First-principles data

compound & space group & case & theory & remark & highest zone-center phonon [cm⁻¹] \\
\hline
InSc2N3 & P4/mmm, #123 & +1.5% uniaxial deformation along [001] & r2SCAN & without LO-TO splitting & 615 \\